| Crystal | Symmetry | Case | Theory | Remark | Result | measured |
|---|---|---|---|---|---|---|
| BeLa2As2Te | P-6m2, No. 187 | - | r²SCAN | - | reciprocal of the direction-averaged inverse hole effective mass 0.497 m0 | - |
| lead zirconium titanium oxide (Pb3ZrTi2O9) | Pmm2, No. 25 | - | GGA-PBEsol | - | volume per atom 13.3 Å³/atom | - |
| KBiO2 | R-3m | - | DFT-LDA | - | calculated minimum direct band gap 1.633 eV | - |
| CdMgSSe | P3m1, No. 156 | - | PBEsol0 | - | calculated band gap 2.72 eV | - |
| ReMoS2Se2 | R3m, No. 160 | - | MACE-MPA-0 (machine-learned potential) | doubtful: it includes the strain energy of another functional's geometry | formation enthalpy -0.46 eV atom⁻¹ | - |
| Mg2Be2TeSe3 | R3m, No. 160 | - | GGA-PBEsol | - | electron effective mass m* 0.20 m0 | - |
| MgZnO2 | R3m | +3% biaxial strain in the (0001) plane, other dimensions held | HSE06@PBE | - | calculated band gap 3.14 eV | Mg0.5Zn0.5O (alloy): band gap 4.5 eV (film) |
| GdIr3B3Si | P6_3/m, No. 176 | - | PBE+U | - | volume per atom 13.0 Å³/atom | - |